Computed values

crystal, symmetry, case, method, result
Ca₃GeIn₃Pd₂, P-62m, "(10-10) facet, 19.7 Å thick layer", PBEsol, electronic density of states near the Fermi level (within about 0.2 eV) 0.372 states/eV per atom
CoRu₇, P-6m2, -, MACE-MPA-0 (machine-learned potential), shear modulus (VRH average) 192.1 GPa; Hill-averaged Young's modulus 480.7 GPa; C11 619.6 GPa; C12 186.0 GPa; C13 176.6 GPa; C33 579.3 GPa
ordered InP₀.₅As₀.₅, Cm, "Se on the P site (SeP) (site 1 of 4), 1 out of 8", r2SCAN+D4, energy of substitution 0.22 eV
AgCaGa₄, C2/m, -, PET-OMAD-S (machine-learned potential), "shear modulus (VRH average) 12.25 GPa; Hill-averaged Young's modulus 34.39 GPa; Poisson's ratio from the Hill-averaged bulk and shear moduli 0.404; aggregate compressional wave velocity V_P 3.518 km/s; speed of sound (shear waves, polycrystal) 1.412 km/s; Debye temperature from elastic wave velocities 177.7 K"